First-principles data

SnPtSm(100) surface (Pnma) (Sm termination above Sn) was studied in DFT-r2SCAN, where its surface energy per unit area equals 1.24 J m-2.
RuBiSbO6(10-10) surface (P-31c) (Sb (out of RuSb) termination above half a plane of O, half a plane of O, Ru (out of RuSb) and Bi2O4) was studied in DFT-r2SCAN, where its surface energy per unit area equals 0.81 J m-2.
Within r2SCAN+rVV10, the (10-14) surface of RbCeSe2 (R-3m) (ending in Se over RbCe) is found to have a surface energy per unit area of 0.45 J m-2.
Within DFT-r2SCAN, CaLiSb(210) surface (Pnma) (Sb termination above Ca) is found to have a surface energy per unit area of 0.67 J m-2.